Calculated properties

compound  space group  system  theory  remark  result
beta-Si3N4  P63/m  interstitial Rh, net spin 2 μB at charge +1 and 1 μB at charge 0  hybrid DFT (HSE06)  such values missed their lab check  emission width at 0 K (electron capture at charge +1) 0.54 eV; emission width at 0 K (hole capture at charge 0) 0.57 eV
α-quartz SiO₂  #154  palladium on the silicon site, M_tot = 2 μ_B at q = 0, M_tot = 1 μ_B at q = -1, metastable state at q = 0  DFT (r2SCAN)  a lower state was found; such values missed their lab check  emission width at 0 K (electron capture at charge 0) 0.53 eV; emission width at 0 K (hole capture at charge -1) 0.52 eV
Ge  -  substitutional manganese, overall spin moment 4 μB when the defect charge is -1, 5 μB when it is -2  HISS  such values missed their lab check  emission width at 0 K (electron capture at charge -1) 0.08 eV; emission width at 0 K (hole capture at charge -2) 0.06 eV
monoclinic HfO2  P21/c  P on O's site, on the O site with 3 Hf neighbours at a mean 2.08 Å, net spin 1 μB at charge +2 and 0 μB at charge +1, in a metastable form at charge +1  hybrid DFT (HSE06)  it has rearranged away from the named sites; one charge is never the lowest (negative U); such values missed their lab check  emission width at 0 K (electron capture at charge +2) 0.50 eV
GaN  -  oxygen in an interstitial position, M_tot = 1 μ_B at q = -1, M_tot = 0 μ_B at q = -2, metastable state at q = -2  hybrid DFT (HSE06)  one charge is never the lowest (negative U); such values missed their lab check  emission width at 0 K (hole capture at charge -2) 0.45 eV
4H-SiC  -  native silicon interstitial, M_tot = 0 μ_B at q = +4, M_tot = 1 μ_B at q = +3, metastable state at q = +3  DD-r2SCAN  one charge is never the lowest (negative U); an unsure charge correction; such values missed their lab check  emission width at 0 K (electron capture at charge +4) 0.32 eV; emission width at 0 K (hole capture at charge +3) 0.47 eV
Si  -  substitutional niobium, overall spin moment 1 μB when the defect charge is 0, 2 μB when it is -1  hybrid DFT (HSE06)  such values missed their lab check  emission width at 0 K (electron capture at charge 0) 0.07 eV; emission width at 0 K (hole capture at charge -1) 0.07 eV
corundum (Al₂O₃)  -  selenium on the oxygen site, overall spin moment 1 μB when the defect charge is +5, 0 μB when it is +4  HISS  it has rearranged away from the named sites; an unsure charge correction; such values missed their lab check  emission width at 0 K (electron capture at charge +5) 0.60 eV